Computed values

1. alpha-Al2O3 (#167), pair made of an aluminum-site vacancy and a hydrogen interstitial defect: r²SCAN (remark: the host may rearrange around v_Al–H_i(+2); the host may rearrange around v_Al(+1); v_Al can rearrange into a lower defect) binding energy (energy cost of separating the pair) for V_Al^{•} + H_i^{•} ⇌ (V_Al–H_i)^{••} 1.35 eV